Simulation summary

## orthorhombic Cu6AlGe in Pmm2
optB88-vdW results
formation energy: -0.1 eV/atom

## Na2CdSn in P63/mmc
GGA-PBE results
formation energy: -0.2 eV/atom